{"compound": "Cs2TaBr2Cl2I2", "space_group": "Fmmm", "method": "MACE-MPA-0 (machine-learned potential)", "atomic volume [A^3/atom]": 41.3}
{"compound": "intermetallic Nb7Mo", "space_group": "I4/mmm", "method": "r2SCAN meta-GGA", "atomic volume [A^3/atom]": 17.7}
{"compound": "Cu2CdSiSe3Te", "space_group": "Cm", "method": "PET-OMat-S (machine-learned potential)", "atomic volume [A^3/atom]": 24.4}
{"compound": "intermetallic V2MoMn", "space_group": "Pmma", "method": "HSE06 hybrid DFT", "atomic volume [A^3/atom]": 12.8}